crystal; space group; case; theory; result
TiVZn6; Fm-3m; (111) surface; r²SCAN; surface energy 1.48 J m-2
BiLaSbO6; #36; -; r²SCAN+rVV10; "ρ 7.59 g/cm3; energy relative to competing phases 35 meV/atom; E_coh per atom 5.08 eV/atom"
TaLaSr2O6; #7; -; HSE; "calculated smallest direct band-gap energy Eg,dir 5.97 eV; calculated SOC-corrected band gap 5.72 eV"
ordered Ta0.5Nb0.5Ru; #139; -; r²SCAN; incompressibility 260 GPa
yttrium monocarbide (YC); #33; -; r²SCAN+rVV10; "maximum local magnetic moment 0.08 μ_B; volume magnetization μ0M 0.00 T; absolute DOS spin polarization at EF 0.00 %"
V3TiSr4O12; #229; -; r²SCAN; incompressibility 195 GPa
Mn2Zn11Ba2As2Te6Se6; #17; -; r²SCAN+rVV10; formation energy -0.82 eV/atom
CoCaN; #131; (102) face; GGA-PBEsol; E_vac − EF 3.52 eV